Calculated properties

Compound  Symmetry  Theory  Optical absorption edge at 1 μm⁻¹ (direct transitions only) [eV]  Computed offset of the absorption onset above the band gap [eV]  Optical absorption edge at 10 μm⁻¹ (direct transitions only) [eV]  Direct optical absorption coefficient α at λ = 589 nm [per μm]  Maximum theoretical PV efficiency for a 0.5-micrometer-thick absorber (direct absorption only) [%]
tetragonal EuMo$_2$O$_8$Rb  P4/nnc  r2SCAN shifted to the HSE06 gap  3.13  0.03  3.32  0.00  3.1
monoclinic H$_5$NNa$_2$  Cm  r2SCAN+rVV10 shifted to the HSE06 gap  4.83  0.58  4.86  0.00  0.0
monoclinic F$_7$K$_3$Mo  Cm  r2SCAN+U shifted to the HSE06 gap  5.18  1.30  7.23  0.00  0.0
monoclinic C$_{10}$H$_{10}$CoN$_{12}$O$_2$  P2$_1$/c  r2SCAN+rVV10 shifted to the HSE06 gap  3.81  0.21  3.94  0.00  0.3